[DFT-PBEsol] monoclinic V2Mg2O7 [C2/c, No. 15], neutral Vac_O center (site 3 of 4), calculated in a cell of 44 atoms (remark: doubtful: the result may have an error that comes from the set-up or the analysis): largest single-site spin moment (m_max) = 0.884 μ_B
[DFT (LDA)] BaMnF6 [R-3m]: largest single-site spin moment (m_max) = 2.652 μ_B, magneto-crystalline anisotropy energy per atom (positive values indicate an easy axis) = -0.012 meV per atom, MAE density (easy axis if positive) = -0.139 MJ/m³, local orbital moment on the most magnetic species = -0.014 μ_B
[DFT-PBEsol] In2MnZr2Se6 [C2/m]: largest single-site spin moment (m_max) = 4.085 μ_B
[DFT-HSE06] TiVO4 [Pmma], (110) surface, 5.3 Å film: largest single-site spin moment (m_max) = 1.423 μ_B
[r2SCAN+rVV10] trigonal PtMnBaO6 [P312, No. 149]: largest single-site spin moment (m_max) = 2.378 μ_B
[DFT-HSE06] Ag2Cr2TiSe6 [P-31m], (10-10) surface, 16.3 Å film: largest single-site spin moment (m_max) = 3.168 μ_B
[DFT-HSE06] monoclinic Pt2VMoSe8 [P2, No. 3] (remark: doubtful): largest single-site spin moment (m_max) = 1.778 μ_B
[r2SCAN+rVV10] La2MnNiO6 [P21/c], (010) surface, 8.1 Å film: largest single-site spin moment (m_max) = 2.728 μ_B
[LDA+U] hexagonal NpI3 [P6_3/m, No. 176] (remark: not the ground state): largest single-site spin moment (m_max) = 3.871 μ_B
[r2SCAN+D3(BJ)-ATM] triclinic IrLi3O4 [P-1, No. 2]: largest single-site spin moment (m_max) = 0.904 μ_B
[DFT-HSE06] orthorhombic Ni6Fe5Ge [Immm, No. 71] (remark: doubtful: the cells may be in different spin or electronic states, so their differences needn't come from the stated change): largest single-site spin moment (m_max) = 3.353 μ_B
[DFT (LDA)] cubic Mg8SiGe3 [Pm-3m, No. 221], neutral V_Ge center, calculated in a cell of 24 atoms: largest single-site spin moment (m_max) = 0.000 μ_B